Calculated properties

HISS gives CsRbPdH$_{4}$ in I$\bar{4}$m2, No. 119 a bulk modulus of 13 GPa.
MACE-MPA-0 (machine-learned potential) gives Ca2Nb2O7 in C2/m a bulk modulus of 76 GPa.
PET-OMat-S (machine-learned potential) gives Y$_{2}$MnSe$_{3}$S in R$\bar{3}$m, No. 166 a bulk modulus of 55 GPa.
DFT-r2SCAN gives BeZn$_{3}$S$_{4}$ in P$\bar{4}$3m, No. 215 a bulk modulus of 85 GPa.
DFT-PBEsol gives Ag$_{2}$SiSe$_{3}$ in Cmc2$_{1}$, No. 36 a bulk modulus of 54 GPa.
PET-OMat-S (machine-learned potential) gives Ni4Co8PdPt3 in P3m1 a bulk modulus of 201 GPa.
PET-MAD-S 1.6 (machine-learned potential) gives Pd$_{4}$BiAs$_{3}$ in Imm2, No. 44 a bulk modulus of 110 GPa.
DFT-PBEsol predicts that Sr2PdNi3As4 in P-4m2 has a bulk modulus of 106 GPa.
DFT-PBEsol gives SrY$_{2}$F$_{8}$ in C2, No. 5 a bulk modulus of 94 GPa.
Stillinger-Weber (force field) predicts that ordered Cd$_{0.8}$Zn$_{0.2}$Se$_{0.1}$S$_{0.7}$Te$_{0.2}$ in C2, No. 5 has a bulk modulus of 61 GPa.
DFT-r2SCAN predicts that Ta$_{2}$CrWN$_{2}$ in P4mm, No. 99 has a bulk modulus of 331 GPa.
DFT-HSE06 gives RhGa$_{4}$Al in I4/mcm, No. 140 a bulk modulus of 100 GPa.
DFT-PBEsol gives Ti$_{5}$Co$_{6}$Ni in Immm, No. 71 a bulk modulus of 206 GPa.
SevenNet-0 (machine-learned potential) predicts that Mn$_{4}$Co$_{3}$CuZn$_{8}$ in Fmmm, No. 69 has a bulk modulus of 90 GPa.
DFT-PBEsol gives Sc$_{5}$SiSe$_{2}$S$_{2}$ in C2/m, No. 12 a bulk modulus of 94 GPa.
DFT-PBEsol predicts that Mn3Fe8Si5 in Pm-3m has a bulk modulus of 264 GPa.
rVV10 predicts that CaCdI$_{4}$ in C2/m, No. 12 has a bulk modulus of 18 GPa.
DFT-PBEsol predicts that CsLiCd$_{3}$O$_{4}$ in Cm, No. 8 has a bulk modulus of 74 GPa.
PET-OMat-S (machine-learned potential) gives ordered SrPtAl$_{0.5}$Ga$_{1.5}$Si in C2, No. 5 a bulk modulus of 80 GPa.
DFT-PBEsol gives W2MoVO8 in Cmmm (remark: doubtful) a bulk modulus of 266 GPa.
MACE-MPA-0 (machine-learned potential) gives ordered Sr$_{0.75}$Ca$_{0.25}$PdP in Pmm2, No. 25 a bulk modulus of 75 GPa.
PET-OMat-S (machine-learned potential) predicts that BaYCo$_{4}$P$_{4}$ in P4/mmm, No. 123 has a bulk modulus of 98 GPa.
MACE-MPA-0 (machine-learned potential) predicts that Fe$_{2}$Ir$_{3}$RhPt$_{3}$ in Cm, No. 8 (remark: not the ground state) has a bulk modulus of 277 GPa.
Experiment gives CdS (P63mc) a bulk modulus of 64.3 GPa. DFT-r2SCAN gives rock salt cadmium sulphide a bulk modulus of 82 GPa.